formula  symmetry  functional  result  expt.
ilmenite-type TiSnO3  R-3  r2SCAN+rVV10  density 4.69 g/cm³; energy above competing phases 27 meV/atom; cohesive energy 5.97 eV/atom  -
triclinic FeV2O6  P-1, #2  r2SCAN+U  density 4.16 g/cm³; energy above competing phases 26 meV/atom  -
orthorhombic BaGaBi2  Cmcm, #63  r2SCAN+rVV10  density 7.61 g/cm³; energy above competing phases 120 meV/atom; cohesive energy 3.11 eV/atom; states at Fermi level 0.56 per eV per atom  -
Ti3Ni4  R-3  DFT (r2SCAN)  density 6.99 g/cm³; energy above competing phases 16 meV/atom; cohesive energy 5.07 eV/atom; states at Fermi level 0.67 per eV per atom  -
tetragonal BeCdGe2P4  I-4, #82  DFT (r2SCAN)  density 4.08 g/cm³; energy above competing phases 44 meV/atom; cohesive energy 3.48 eV/atom  -
monoclinic Sr4LaO(BO3)3  Cm, #8  DFT (r2SCAN)  density 4.31 g/cm³; energy above competing phases 9 meV/atom; cohesive energy 6.39 eV/atom  -
InGa3O6  Cm  DFT (r2SCAN)  density 6.12 g/cm³; energy above competing phases 23 meV/atom; cohesive energy 4.80 eV/atom  -
Ba4MgAg3  Pmm2  DFT (r2SCAN)  density 4.84 g/cm³; energy above competing phases 28 meV/atom; cohesive energy 2.50 eV/atom; states at Fermi level 0.75 per eV per atom  -
Cd2SnGeP4  I-4  r2SCAN+rVV10  density 4.73 g/cm³; energy above competing phases 4 meV/atom; cohesive energy 3.20 eV/atom  -
Sc3Mg2Tc  P-3m1  r2SCAN+rVV10  density 3.86 g/cm³; energy above competing phases 84 meV/atom; cohesive energy 3.88 eV/atom; states at Fermi level 0.72 per eV per atom  -
monoclinic PtSO4 (platinum(II) sulfate)  C2/c, #15  DFT (r2SCAN)  density 5.60 g/cm³; energy above competing phases 25 meV/atom; cohesive energy 4.26 eV/atom  -
ZrCoCu  Imma  DFT (r2SCAN)  density 8.22 g/cm³; energy above competing phases 117 meV/atom; cohesive energy 4.90 eV/atom; states at Fermi level 0.68 per eV per atom  -
A-site-ordered perovskite SrCu3Sn4O12  -  r2SCAN+U  density 6.88 g/cm³; energy above competing phases 10 meV/atom  -
Ta4BTe8  Pbam  r2SCAN+rVV10  density 8.53 g/cm³; energy above competing phases -23 meV/atom; cohesive energy 5.07 eV/atom; states at Fermi level 0.25 per eV per atom  -
cubic aluminium antimonide  -  DFT (r2SCAN)  density 4.19 g/cm³; energy above competing phases -266 meV/atom; cohesive energy 3.33 eV/atom  density 4.279 g/cm³ (zincblende), cohesive energy 3.52 eV per atom
Hf3SnN2  P63/mmc  DFT (r2SCAN)  density 12.73 g/cm³; energy above competing phases 51 meV/atom; cohesive energy 6.73 eV/atom; states at Fermi level 0.25 per eV per atom  -
trigonal Bi4SnTe7  P-3m1, #164  optB86b-vdW  density 7.47 g/cm³; energy above competing phases 0 meV/atom  -
rhombohedral Sr2LaN2  R-3m, #166  rev-vdW-DF2  density 4.63 g/cm³; energy above competing phases 11 meV/atom; states at Fermi level 0.20 per eV per atom  -
monoclinic InS2  C2/m, #12  r2SCAN+rVV10  density 4.36 g/cm³; energy above competing phases 74 meV/atom; cohesive energy 3.50 eV/atom  -
rhombohedral Nd2TeSe  R3m, #160  r2SCAN+rVV10  density 7.08 g/cm³; energy above competing phases -11 meV/atom; states at Fermi level 0.16 per eV per atom  -
Fe48ZnSn15  Fmm2  DFT (r2SCAN)  density 8.36 g/cm³; energy above competing phases 64 meV/atom; cohesive energy 4.22 eV/atom; states at Fermi level 0.46 per eV per atom  -
orthorhombic Ba3Zn4  Cmcm, #63  r2SCAN+rVV10  density 5.35 g/cm³; energy above competing phases 35 meV/atom; cohesive energy 2.08 eV/atom; states at Fermi level 0.70 per eV per atom  -
Sc6TeSe3  P21/m  DFT (r2SCAN)  density 4.71 g/cm³; energy above competing phases 89 meV/atom; cohesive energy 4.69 eV/atom; states at Fermi level 0.47 per eV per atom  -
tetragonal Ca8Ti7SiO24  I4/m, #87  hybrid DFT (HSE06)  density 4.08 g/cm³; energy above competing phases 43 meV/atom  -